scheelite-type calcium selenate was studied in HSE06@PBE, where its theoretical E<sub>g</sub> equals 5.2 eV.